First-principles data

Ti₅Sb (C2/m) by r²SCAN (remark: the magnetic order is undecided) → maximum local magnetic moment 0.94 μB, magnetisation μ0M 0.40 T, absolute spin polarisation at the Fermi level 19 %, energy advantage of parallel spin alignment over the best alternative arrangement -1 meV per magnetic atom
BiSc₆Te₄ (Cmcm) by r²SCAN → atomic volume 26 Å³ per atom
Zr₃Co₈Zn (R3m), double counting: fixed, kelvin: 600 by r2SCAN+DMFT at 600 K with a fixed double counting, paramagnetic → DMFT spectral gap in the paramagnetic state 0.0 eV, effective mass enhancement from dynamical mean-field theory 1.44
FeMoO4 (P-1), element: Fe by PBEsol+U+V (U and V by linear response) → PBEsol+U+V max. site moment 3.40 μB
Hf₅ZrN₅ (C2/m) by the RPA on the bulk modulus (on r2SCAN's orbitals) → bulk modulus in the random-phase approximation 250 GPa
Sr₃AlSb₃ (Cmce) by HSE06 → calculated band gap Eg 1.1 eV; vs experiment: band gap = 0.7 eV
Nb₃Al₂(1 0 0) surface (P4/mbm) by r²SCAN → vacuum work function 3.9 eV
LaCu₂GaGe(1 1 2) surface (P4/nmm) by r²SCAN → specific surface energy 1.2 J/m²
Sr₂ZnReO₆(3 0 1) surface (I4/m) by r²SCAN → vacuum work function 3.7 eV
NaNb₆Se₈(112̄0) surface (P3̄) by r²SCAN → specific surface energy 0.8 J/m²
CoNb3S6 (P6322) by r²SCAN (remark: not an altermagnet) → mean altermagnetic spin-splitting energy ⟨ΔE⟩ 0.000 eV, maximal altermagnetic spin-splitting energy 0.00 eV, transport spin polarization for the optimal current direction 0.00 %
LiMgAlH₆ (R3) by r²SCAN → E_form -0.2 eV/atom; vs experiment: LiMgAlH6 (P321): formation enthalpy = -186.4 kJ/mol